First-principles data

- AuNiPdSn [P3m1], -1.2% biaxial strain in the (11-20) plane: GGA-PBE electronic density of states near the Fermi level (within about 0.2 eV) 0.526 states/eV per atom, mean Fermi velocity ⟨vF⟩ 4.668 10⁵ m/s, elastic strain energy 1.088 meV atom⁻¹, average of the two in-plane principal stresses (tension taken as positive) -0.804 GPa